Computed values

Q: What does SevenNet-0 (machine-learned potential) give for Cs<sub>2</sub>HgSe [Fm-3m] (remark: without LO-TO splitting)?
A: The top optical phonon is 70 cm-1.

Task: estimate the GFN1-xTB (tight binding) result for InGa<sub>2</sub>P<sub>3</sub> [I-4m2] (at 2 gigapascals) (remark: without LO-TO splitting).
Answer: top optical phonon 362 cm-1

Q: What does DFT-LDA give for RbCaIrH<sub>6</sub> [F-43m] (remark: without LO-TO splitting)?
A: The top optical phonon is 2016 cm-1.

Q: What does PET-OMat-S (machine-learned potential) give for CdHg<sub>4</sub>Se<sub>3</sub>Te<sub>2</sub> [Imm2] (under biaxial strain of +1.6% in the (001) plane) (remark: without LO-TO splitting)?
A: The top optical phonon is 151 cm-1.

Q: What does DFT-LDA give for aluminum monosulfide [P6<sub>3</sub>/mmc] (at the lattice parameters of GaS) (remark: without LO-TO splitting)?
A: The top optical phonon is 499 cm-1.

Q: What does r2SCAN+D3(BJ) give for Hf2S3Te [Pm] (remark: without LO-TO splitting)?
A: The top optical phonon is 321 cm-1.

Task: estimate the rVV10 result for PtNiSe<sub>4</sub> [P2/m] (remark: without LO-TO splitting).
Answer: top optical phonon 237 cm-1

Task: estimate the DFT (PBEsol) result for LiRh<sub>2</sub>Ga [Fm-3m] (at the lattice parameters of LiRh<sub>2</sub>Al) (remark: without LO-TO splitting).
Answer: top optical phonon 458 cm-1

Q: What does HSE12s give for Y2C electride [R-3m] (+0.8% biaxial strain in the (0001) plane) (remark: without LO-TO splitting)?
A: The top optical phonon is 395 cm-1.

Q: What does MACE-MPA-0 (machine-learned potential) give for ordered Mg<sub>0.5</sub>Zn<sub>0.5</sub>La [P4/mmm] (remark: without LO-TO splitting)?
A: The top optical phonon is 178 cm-1.

Q: What does DFT (PBEsol) give for Zn2SnGeP4 [I-4] (+3.6% shear strain between [100] and [001]) (remark: without LO-TO splitting)?
A: The top optical phonon is 368 cm-1.

Task: estimate the r2SCAN meta-GGA result for RbAuF6 [R-3m] (remark: without LO-TO splitting).
Answer: top optical phonon 627 cm-1